DFT results

Crystal & Case & Method & Remark & Result \\
\hline
amorphous TiO$_2$ surface with an OH density of 4.1 nm⁻² & reaction O-H* + Ti(NMe2)4 → O-Ti(NMe2)3* + HNMe2 (Ti(NMe2)4 = tetrakis(dimethylamido)titanium) at a full inhibitor layer of butanethiol (bound by BuSH + OH* → C4H9S* + H2O; 2.7 per nm²), 1.46 nm² supercell & HSE06-D3(BJ)//r2SCAN+rVV10 & not checked against measurements; a lower path may exist; a surface atom is drawn up, over an unknown barrier; from a constrained structure, not a true saddle; one patch of a glass that a learned potential made; the top may be a constrained point on the way into the layer & apparent activation energy relative to the separated reactants -0.56 eV \\
rutile TiO2 with 2 Ga for Ti and 1 O vacancy in 8 formula units & lowest arrangement found, (101) film clamped to the lattice of RuO2, space group P1 & DD-PBE0 on r2SCAN+rVV10 geometries & not checked against measurements; for one orientation of the dopants & calculated band gap 3.54 eV \\